Formula & Space group & System & Theory & Remark & Azimuthally averaged tensile surface stress [N/m] \\
\hline
(1 1 1) cubic Laves phase Fe2Lu surface & - & half a plane of Fe termination above Lu & DFT-r2SCAN & - & 2.2 \\
(0 1 1) FeO4SnZn surface & Imma & half a plane of Sn termination above Zn & DFT-r2SCAN & - & -0.6 \\
Mo9Se11 & Cmcm & (010) surface, ending in Se over 2 Se & DFT-r2SCAN & - & 0.2 \\
Pd3Se2 & R32 & (10-11) surface, ending in PdSe over Pd & DFT-r2SCAN & - & 0.6 \\
(1 0 0) Co3In2O8 surface & C2/m & In termination above 4 O & DFT-r2SCAN & - & -4.3 \\
(0 1 0) monoclinic AgF4K2 surface & - & F termination above K & DFT-r2SCAN & - & 0.1 \\
(1 0 1) MgN2Ti surface & I41/amd & MgN termination above TiN & DFT-r2SCAN & - & 0.0 \\
(11-20) Br6CdRb4 surface & R-3c & 2 Rb termination above 2 Br & r²SCAN+rVV10 & - & 0.1 \\
Nd2(C2O4)3·6H2O & P-1 & (001) surface, ending in H over CO & r²SCAN+rVV10 & 4f levels left out & 0.2 \\
(1 0 3) Al2Co3Mo surface & P4/mmm & Al2Co3Mo termination above Al2Co3Mo & DFT-r2SCAN & - & 1.8 \\
HoAu & Pm-3m & (111) surface, ending in half a plane of Au over Ho & DFT-r2SCAN & - & 1.6 \\
(1 1 0) face-centered cubic Pt surface & - & Pt termination above Pt & DFT-r2SCAN & - & 2.0 \\
(02-21) Ir3Se8 surface & R-3 & 3 Se termination above Se & DFT-r2SCAN & - & 2.0 \\
(1 1 0) Bi12O20Y surface & I23 & Bi termination above 2 O & DFT-r2SCAN & - & -0.6 \\
(2 0 -1) ordered La3IrTe1.5Se0.5 surface & C2/m & half a plane of Te termination above Te and 3 La & r²SCAN+rVV10 & - & 0.1 \\
(1 1 1) beta-BMo surface & Cmcm & B termination above Mo & DFT-r2SCAN & - & 4.3 \\
SnGeO3 & P21/c & (110) surface, ending in Sn over 2 O & r²SCAN+rVV10 & - & 0.3 \\
(1 1 0) MoO6Y2 surface & C2/c & half a plane of O termination above O, O, Mo, 2 O, Y, half a plane of O and Y & DFT-r2SCAN & - & 0.7 \\
(10-10) CaGaGe surface & P63/mmc & half a plane of Ca termination above GaGe & DFT-r2SCAN & - & 1.4 \\
Ba2SrIrO6 & C2/m & (20-1) surface, ending in half a plane of Sr over BaO2 & DFT-r2SCAN & - & 1.7 \\
rock-salt InSe & Fm-3m & (110) surface, ending in InSe over InSe & DFT-r2SCAN & - & 1.1 \\
(1 1 1) Al9Ir2 surface & P21/c & Al termination above Al and 2 Al & DFT-r2SCAN & - & 1.9 \\
YAlC & Cmcm & (021) surface, ending in Y over AlC & r²SCAN+rVV10 & - & 2.1 \\
(2 1 1) Mo surface & Im-3m & Mo termination above Mo & DFT-r2SCAN & - & 2.5 \\